DFT results

NH4VO2(SO4)·3H2O in P2_1
functional: HSE06
calculated least direct gap: 4.70 eV
calculated band gap with spin-orbit coupling: 4.68 eV

Fr2UI6 in Fm-3m
functional: HSE06
calculated least direct gap: 2.64 eV

LiSr3BiO6 in C2/c
functional: r²SCAN
calculated least direct gap: 2.94 eV
calculated band gap with spin-orbit coupling: 2.70 eV

KMnInBr4 in P2_1/m
functional: HSE06
calculated least direct gap: 4.13 eV